At the r2SCAN+rVV10 level, ZrMo2O8(001) covered by Ga2AsP(100) [zincblende (110)] shows an ideal work of separation of 0.642 J/m², a smallest cross-interface atomic separation of 2.01 Å and a potential step due to the interface dipole of 0.0955 eV.
At the r2SCAN+rVV10 with HSE06 band edges level, Fddd BaAu2P4(001) on I222 Ag2BaSnSe4(010) shows a valence band step from Ag2BaSnSe4 to BaAu2P4 of -0.531 eV and a conduction band step from Ag2BaSnSe4 to BaAu2P4 of -0.637 eV.
According to r2SCAN+rVV10, a bilayer with YOI on top of MoxW1−xTe2 (x = 0.25) has an E_b of 13.3 meV/Å², an interlayer distance of 3.88 Å and an interface dipole barrier of -0.0786 eV.
According to r2SCAN meta-GGA, Mo5Ti(31-1) in C2/m has a work function of 3.66 eV.